CsCl-type ZrCu, uniaxial strain ∥ [110]: +1.6% by PBEsol (remark: doubtful) → average lateral strain -0.689 %